Within DFT-LDA, Sr3MgC8 in Cm, monoclinic (remark: doubtful: it includes the strain energy of another functional's geometry) is found to have an energy of mixing from MgC2 and SrC2 in the C2/m structure of 42.98 meV/atom.
SrMgC4 in C2/m, monoclinic was studied in r²SCAN (remark: doubtful: the cell and its end members may not have kept one structure), where its energy of mixing from MgC2 and SrC2 in the C2/m structure equals 0.513 meV/atom.